r2SCAN meta-GGA predicts that an O atom (bonded to 2 Ga and 1 Zn; 2.86 Å from the defect) at an O vacancy holding one H (charge -1; as H on metal; the missing O was bonded to 2 Ga and 1 Zn; nearest metals Ga at 1.2 Å, Ga at 1.7 Å, Zn at 2.7 Å, Ga at 3.5 Å and Zn at 3.6 Å) in amorphous ternary oxide containing gallium and zinc in a mole ratio of 1 to 1 (remark: not checked against measurements; a learned potential made the glass; metals trap two of the electrons; without the cell's charged background, about 0.2 eV higher per unit of positive charge; with the core hole its sign may differ) has an initial-state O 1s binding-energy shift (relative to its element's mean in the defect-free film) of -0.32 eV and an initial-state O 1s binding-energy shift (relative to the same atom without the defect) of 0.20 eV. r2SCAN meta-GGA predicts that an O atom (bonded to 1 In and 2 Ga; 2.82 Å from the defect) at interstitial H (charge -1; as a hydroxyl; nearest metals Ga at 2.4 Å, Zn at 2.6 Å, In at 2.8 Å, Ga at 3.0 Å and Ga at 3.1 Å) in amorphous indium gallium zinc oxide with an atomic ratio of In:Ga:Zn = 2:3:1 (remark: not checked against measurements; a learned potential made the glass; metals trap two of the electrons, and in HSE06 such forms are almost never as stable as charge +1; includes a lasting rearrangement of the glass; without the cell's charged background, about 0.2 eV higher per unit of positive charge; with the core hole its sign may differ) has an initial-state O 1s binding-energy shift (relative to its element's mean in the defect-free film) of -0.33 eV and an initial-state O 1s binding-energy shift (relative to the same atom without the defect) of 0.07 eV. r2SCAN meta-GGA predicts that an O atom (bonded to 3 Ga and 1 Zn; to 2 Ga and 1 Zn without the defect; 2.47 Å from the defect) at interstitial H (charge -1; as H on metal; nearest metals Ga at 1.7 Å, Zn at 1.9 Å, Zn at 2.6 Å, Ga at 3.1 Å and Ga at 3.3 Å) in amorphous indium gallium zinc oxide with an atomic ratio of In:Ga:Zn = 1:4:1 (remark: not checked against measurements; a learned potential made the glass; usually not the lowest form at this charge; without the cell's charged background, about 0.2 eV higher per unit of positive charge; with the core hole its sign may differ) has an initial-state O 1s binding-energy shift (relative to its element's mean in the defect-free film) of 0.73 eV and an initial-state O 1s binding-energy shift (relative to the same atom without the defect) of 0.28 eV. r2SCAN meta-GGA gives an O atom (neighbours Ga at 1.88 Å (which has 5 O), Ga at 1.92 Å (3 O), In at 2.08 Å (5 O); 3.23 Å from the defect) at an O vacancy with one H 3.2 Å away (charge -1; as H on metal; the missing O was bonded to 1 In and 2 Ga; the metals nearest to the vacant site are In at 1.7 Å, Ga at 1.7 Å, Ga at 2.2 Å, Ga at 2.6 Å and Ga at 3.5 Å) in amorphous ternary oxide containing indium and gallium in a mole ratio of 1 to 1 (remark: not checked against measurements; a learned potential made the glass; metals trap two of the electrons, and in HSE06 such forms are almost never as stable as charge +1; includes a lasting rearrangement of the glass; without the cell's charged background, about 0.2 eV higher per unit of positive charge; with the core hole its sign may differ) an initial-state O 1s binding-energy shift (relative to its element's mean in the defect-free film) of -0.51 eV and an initial-state O 1s binding-energy shift (relative to the same atom without the defect) of -0.65 eV. r2SCAN meta-GGA gives an O atom (bonded to 2 Ga and 1 Zn; 2.74 Å from the defect) at an O vacancy (charge 0; the missing O was bonded to 3 Ga and 1 Zn; nearest metals Ga at 1.6 Å, Ga at 1.7 Å, Ga at 2.1 Å, Zn at 2.4 Å and Ga at 3.1 Å) in amorphous ternary oxide containing gallium and zinc in a mole ratio of 1 to 2 (remark: not checked against measurements; a learned potential made the glass; with the core hole its sign may differ) an initial-state O 1s binding-energy shift (relative to its element's mean in the defect-free film) of 0.32 eV and an initial-state O 1s binding-energy shift (relative to the same atom without the defect) of 0.02 eV. r2SCAN meta-GGA predicts that an O atom (bonded to 3 In and 1 Ga; 3.87 Å from the defect) at interstitial H (charge +1; as a hydroxyl; nearest metals In at 2.5 Å, Zn at 2.5 Å, Zn at 2.5 Å, Ga at 2.8 Å and Zn at 3.1 Å) in amorphous-phase InGaZnO4 (remark: not checked against measurements; a learned potential made the glass; without the cell's charged background, about 0.2 eV higher per unit of positive charge; with the core hole its sign may differ) has an initial-state O 1s binding-energy shift (relative to its element's mean in the defect-free film) of 0.37 eV and an initial-state O 1s binding-energy shift (relative to the same atom without the defect) of 0.12 eV. r2SCAN meta-GGA gives an O atom (bonded to 3 Ga; 3.46 Å from the defect) at interstitial H (charge -1; as H on metal; nearest metals Ga at 1.6 Å, Ga at 2.7 Å, Ga at 3.2 Å, Ga at 3.2 Å and Zn at 3.4 Å) in amorphous ternary oxide containing gallium and zinc in a mole ratio of 5 to 1 (remark: not checked against measurements; a learned potential made the glass; usually not the lowest form at this charge; includes a lasting rearrangement of the glass; without the cell's charged background, about 0.2 eV higher per unit of positive charge; with the core hole its sign may differ) an initial-state O 1s binding-energy shift (relative to its element's mean in the defect-free film) of -0.48 eV and an initial-state O 1s binding-energy shift (relative to the same atom without the defect) of -0.18 eV. r2SCAN meta-GGA predicts that an O atom (bonded to 2 In and 2 Zn; 3.98 Å from the defect) at interstitial H (charge -1; as a hydroxyl; nearest metals In at 2.5 Å, In at 2.5 Å, Zn at 2.5 Å, In at 2.6 Å and In at 2.7 Å) in amorphous indium gallium zinc oxide with an atomic ratio of In:Ga:Zn = 5:1:3 (remark: not checked against measurements; a learned potential made the glass; it may ionize in a larger cell; metals trap two of the electrons, and in HSE06 such forms are almost never as stable as charge +1; includes a lasting rearrangement of the glass; without the cell's charged background, about 0.2 eV higher per unit of positive charge; with the core hole its sign may differ) has an initial-state O 1s binding-energy shift (relative to its element's mean in the defect-free film) of -0.07 eV and an initial-state O 1s binding-energy shift (relative to the same atom without the defect) of 0.02 eV. r2SCAN meta-GGA gives an O atom (bonded to 1 In and 3 Zn; 2.61 Å from the defect) at interstitial H (charge +1; as a hydroxyl; nearest metals Zn at 2.4 Å, Zn at 2.4 Å, Zn at 2.5 Å, In at 2.8 Å and Ga at 2.8 Å) in amorphous indium gallium zinc oxide with an atomic ratio of In:Ga:Zn = 1:3:6 (remark: not checked against measurements; a learned potential made the glass; includes a lasting rearrangement of the glass; without the cell's charged background, about 0.2 eV higher per unit of positive charge; with the core hole its sign may differ) an initial-state O 1s binding-energy shift (relative to its element's mean in the defect-free film) of -0.27 eV and an initial-state O 1s binding-energy shift (relative to the same atom without the defect) of -0.20 eV. r2SCAN meta-GGA predicts that an O atom (bonded to 3 In and 1 Ga; 3.48 Å from the defect) at an O vacancy with one H 2.7 Å away (charge -1; as H on metal; the missing O was bonded to 1 In and 2 Ga; the metals nearest to the vacant site are Ga at 0.8 Å, In at 2.3 Å, Ga at 2.8 Å, Ga at 3.2 Å and Ga at 3.5 Å) in amorphous ternary oxide containing indium and gallium in a mole ratio of 1 to 2 (remark: not checked against measurements; a learned potential made the glass; metals trap two of the electrons, and in HSE06 such forms are almost never as stable as charge +1; without the cell's charged background, about 0.2 eV higher per unit of positive charge; with the core hole its sign may differ) has an initial-state O 1s binding-energy shift (relative to its element's mean in the defect-free film) of -0.32 eV and an initial-state O 1s binding-energy shift (relative to the same atom without the defect) of -0.10 eV. r2SCAN meta-GGA gives an O atom (bonded to 3 In; 3.01 Å from the defect) at an O vacancy holding one H (charge -1; as H on metal; the missing O was bonded to 3 In; nearest metals In at 1.7 Å, In at 1.9 Å, In at 2.2 Å, In at 3.3 Å and In at 3.7 Å) in amorphous-phase In2O3 (remark: not checked against measurements; a learned potential made the glass; the structure isn't a minimum in HSE06; it may ionize in a larger cell; metals trap two of the electrons, and in HSE06 such forms are almost never as stable as charge +1; without the cell's charged background, about 0.2 eV higher per unit of positive charge; with the core hole its sign may differ) an initial-state O 1s binding-energy shift (relative to its element's mean in the defect-free film) of -0.34 eV and an initial-state O 1s binding-energy shift (relative to the same atom without the defect) of -0.10 eV. r2SCAN meta-GGA gives an O atom (bonded to 2 In, 1 Ga and 1 Zn; 2.59 Å from the defect) at interstitial H (charge -1; as a hydroxyl; nearest metals Ga at 2.6 Å, In at 2.7 Å, In at 2.8 Å, In at 3.0 Å and In at 3.4 Å) in amorphous indium gallium zinc oxide with an atomic ratio of In:Ga:Zn = 3:2:1 (remark: not checked against measurements; a learned potential made the glass; it may ionize in a larger cell; metals trap two of the electrons, and in HSE06 such forms are almost never as stable as charge +1; without the cell's charged background, about 0.2 eV higher per unit of positive charge; with the core hole its sign may differ) an initial-state O 1s binding-energy shift (relative to its element's mean in the defect-free film) of -0.10 eV and an initial-state O 1s binding-energy shift (relative to the same atom without the defect) of 0.01 eV. r2SCAN meta-GGA gives an O atom (neighbours Zn at 2.07 Å (which has 4 O), In at 2.14 Å (6 O), In at 2.18 Å (5 O), In at 2.25 Å (5 O)) in amorphous In-Zn oxide (In:Zn = 2:1) (defect-free, quenched sample 3) (remark: not checked against measurements; a learned potential made the glass) an initial-state O 1s binding-energy shift (relative to its element's mean in the defect-free film) of 0.49 eV. r2SCAN meta-GGA predicts that an O atom (bonded to 4 In; 2.74 Å from the defect) at interstitial H (charge -1; as H on metal; nearest metals In at 1.8 Å, In at 2.1 Å, In at 2.8 Å, In at 2.9 Å and In at 3.5 Å) in amorphous ternary oxide containing indium and gallium in a mole ratio of 3 to 1 (remark: not checked against measurements; a learned potential made the glass; usually not the lowest form at this charge; without the cell's charged background, about 0.2 eV higher per unit of positive charge; with the core hole its sign may differ) has an initial-state O 1s binding-energy shift (relative to its element's mean in the defect-free film) of 0.25 eV and an initial-state O 1s binding-energy shift (relative to the same atom without the defect) of 0.22 eV. r2SCAN meta-GGA gives an O atom (bonded to 1 In and 2 Zn; 3.16 Å from the defect) at an O vacancy holding one H (charge +1; as H on metal; the missing O was bonded to 2 In, 1 Ga and 1 Zn; nearest metals Ga at 1.9 Å, In at 2.3 Å, Zn at 2.5 Å, In at 2.7 Å and In at 3.9 Å) in amorphous In-Ga-Zn oxide (In:Ga:Zn = 4:1:1) (remark: not checked against measurements; a learned potential made the glass; without the cell's charged background, about 0.2 eV higher per unit of positive charge; with the core hole its sign may differ) an initial-state O 1s binding-energy shift (relative to its element's mean in the defect-free film) of -0.30 eV and an initial-state O 1s binding-energy shift (relative to the same atom without the defect) of 0.34 eV. r2SCAN meta-GGA gives an O atom (of a hydroxyl; neighbours Zn at 2.25 Å (which has 4 O), In at 2.25 Å (4 O), In at 2.40 Å (6 O); H at 0.973 Å; 0.97 Å from the defect) at interstitial H (charge -1; as a hydroxyl; nearest metals Zn at 2.5 Å, Zn at 2.7 Å, In at 2.8 Å, In at 2.8 Å and In at 2.9 Å) in amorphous In-Zn oxide (In:Zn = 5:1) (remark: not checked against measurements; a learned potential made the glass; it may ionize in a larger cell; metals trap two of the electrons, and in HSE06 such forms are almost never as stable as charge +1; without the cell's charged background, about 0.2 eV higher per unit of positive charge; with the core hole its sign may differ) an initial-state O 1s binding-energy shift (relative to its element's mean in the defect-free film) of 0.96 eV and an initial-state O 1s binding-energy shift (relative to the same atom without the defect) of 0.52 eV.